Calculated properties

When ordered Rb3LaI3.5Br2.5 (P1, No. 1) is calculated with HSE06, the calculated band gap is 4.46 eV.
When Ca2ThMn4Si4 (I4/mmm, No. 139) (double counting: fixed, kelvin: 600) is calculated with PBEsol+DMFT at 600 K with a fixed double counting, paramagnetic, the paramagnet's gap by DMFT is 0.0 eV, the paramagnet's largest lasting local moment along one axis by DMFT is 2.9 μB and the largest instantaneous local moment along one axis by DMFT is 3.24 μB.
When Ca3VN3 (Cmcm, No. 63) is calculated with r2SCAN, the density is 3.20 g/cm³, the energy above competing phases is -38 meV/atom and the cohesive energy is 4.88 eV/atom.
We ran HSE06 on BaNi2V2O8 (R-3, No. 148) and found that its calculated least direct gap is 4.05 eV.
When berndtite (SnS2) (P-3m1, No. 164) is calculated with r²SCAN+rVV10, the energy of formation is -0.52 eV per atom. In the lab, it shows a formation enthalpy of -153.5 kJ/mol (298 K).
When KNi2Se2 (I4/mmm, No. 139) is calculated with r²SCAN+rVV10, the density is 5.30 g/cm³, the energy above competing phases is 29 meV/atom, the cohesive energy is 3.86 eV/atom and the states at Fermi level is 0.51 per eV per atom.
When FeNi4P (Cmcm) is calculated with r2SCAN, the density is 8.14 g/cm³, the energy above competing phases is 110 meV/atom, the cohesive energy is 4.66 eV/atom and the states at Fermi level is 0.80 per eV per atom.
We ran r2SCAN on LiAgCr2O4 (P-3m1, No. 164) and found that its volume is 10.2 Å³ per atom.
When Tl4Pb3P4S15 (P1) is calculated with r2SCAN, the energy of formation is -0.49 eV per atom.
We ran r2SCAN on KLiGeF6 (P312) and found that its density is 3.00 g/cm³, its energy above competing phases is 7 meV/atom and its cohesive energy is 4.26 eV/atom.
When AgNiF3 (R-3c, No. 167) (start: HSE06) is calculated with DFT (HSE06), the band gap of the HSE06 run from which G0W0 starts is 3.99 eV.
When Ca4SbPO (I4mm) is calculated with AFQMC on cohesion (with the RPA's size correction), the cohesive energy by AFQMC is 4.14 eV per atom and the share of the cohesive energy that comes from correlation is 36 %.
We ran r²SCAN+U on Nd4Fe3O12 (R-3, No. 148) (remark: 4f moments left out; the magnetic order is undecided) and found that its largest atomic moment is 3.60 μB, its magnetisation is 0.64 T, its size of the spin polarisation at Fermi level is 100 % and its lead of parallel spins over the best other order is 0.0 meV per magnetic atom.
We ran r2SCAN on ZnHfN2 (Pmc21, No. 26) and found that its density is 8.46 g/cm³ and its cohesive energy is 5.48 eV/atom.
When BaCuSn (P63/mmc, No. 194) is calculated with r2SCAN, the net moment is 0.00 μB per atom.
We ran PBE on BaHfF6 (Cmme, No. 67) and found that its energy of formation is -3.85 eV per atom.
When CsAlI4 (P21/c, No. 14) is calculated with HSE06, the volume is 54.3 Å³ per atom.
We ran r2SCAN on CsHgCl3 (P63/mmc, No. 194) and found that its net moment is 0.00 μB per atom.
We ran r²SCAN+rVV10 on KAg2LaTe4 (I4mm, No. 107) and found that its energy of formation is -0.88 eV per atom.
We ran HSE06 on NaTmO2 (R-3m, No. 166) (remark: 4f levels left out) and found that its calculated band gap is 6.09 eV.
We ran r2SCAN on KAgTe2 (P4/nmm, No. 129) and found that its energy of formation is -0.59 eV per atom.
We ran HSE06 on AsSeS (P3121, No. 152) and found that its calculated least direct gap is 2.69 eV.
We ran r2SCAN on Pd2Sb (P4/nmm, No. 129) (spin polarization neglected) and found that its volume is 17.9 Å³ per atom.
We ran r2SCAN on Mo2Fe3As (P63/mmc, No. 194) and found that its density is 9.13 g/cm³, its energy above competing phases is 100 meV/atom, its cohesive energy is 4.71 eV/atom and its states at Fermi level is 0.55 per eV per atom.
We ran r²SCAN, by a search for non-collinear orders on CdMn3S4 (Pmn21, No. 31) and found that its net moment with spins free to turn is 0.00 μB per formula unit.
When Cs2NaBiCl6 (P-3m1, No. 164) is calculated with r²SCAN+rVV10, the density is 3.79 g/cm³ and the cohesive energy is 3.22 eV/atom.
We ran r²SCAN+rVV10 on K3NbO2(O2)2 (Imm2, No. 44) and found that its density is 2.75 g/cm³, its energy above competing phases is 193 meV/atom and its cohesive energy is 4.46 eV/atom.
We ran HSE06 on Li2Hg3O3 (Cm, No. 8) and found that its calculated least direct gap is 3.07 eV.
We ran PBE on AgRuF6 (P42/mcm, No. 132) and found that its density is 4.47 g/cm³, its energy above competing phases is -84 meV/atom and its cohesive energy is 3.64 eV/atom.
We ran r2SCAN on YCoSn (F-43m, No. 216) and found that its energy of formation is -0.39 eV per atom.
When HBO2 (Cc, No. 9) is calculated with PBE0, the calculated band gap is 9.39 eV.
When InGeAsSe (P-3m1, No. 164) is calculated with r²SCAN+rVV10, the net moment is 0.00 μB per atom.